compound & system & method & remark & Arrhenius parameter E$_{a}$ for the rate constant from the adsorbed state at 250 °C [eV] & log10 of the rate constant from the adsorbed state in s⁻¹ at 250 °C & log10 of the back-reaction rate constant in s⁻¹ at 250 °C & log10 of the reactive sticking coefficient at 250 °C \\
\hline
OH-terminated amorphous HfO$_{2}$ (6.7 OH nm⁻²) & reaction [C6H5N]H* + LaCp3 → [C6H5N]La(C5H5)2* + CpH (LaCp3 = tris(cyclopentadienyl)lanthanum) at a full inhibitor layer of aniline (bound by aniline + OH* → C6H6N* + H2O; 4.2 per nm²), less one molecule per cell,, 1.19 nm² cell, gas at 10 Pa & transition-state theory on rev-vdW-DF2//r2SCAN+rVV10 & not checked against measurements; one patch of a glass that a learned potential made; with estimated vibrations & 1.91 & -5.4 & 10.1 & -16.5 \\